Calculated properties

We ran r²SCAN on HSE06 geometries on the O_C-Ti_Si complex in 4H-silicon carbide (4H polytype, charge +1, spin 1/2, on the hexagonal site of C and the quasi-cubic site of Si, about Cs symmetry, nucleus: Si with 4 C at 1.86 to 1.91 Å, 3.24 Å from the atom with the most spin) (remark: the isotropic part lacks core polarization) and found that its ²⁹Si isotropic hyperfine coupling constant is -46.7 MHz and its axial spin-dipolar term b of the ²⁹Si A-tensor (A∥ = a_iso + 2b) is -1.77 MHz.